Simulation summary

VSe$_2$, 2D slab; r²SCAN; ionization potential: 5.93 eV
monoclinic CsSnF$_2$Br [Cm, #8], (010) slab, 3.6 Å thick film; HSE12s; ionization potential: 6.13 eV
monoclinic Hf$_3$Ti$_2$Se$_{10}$ [C2/m, #12], 2D slab, 1 layer thick; r²SCAN+D3(BJ); ionization potential: 5.64 eV
orthorhombic Cu$_2$GeS$_3$ [Fdd2, #43], (010) slab, 16.7 Å thick film; r²SCAN; ionization potential: 5.18 eV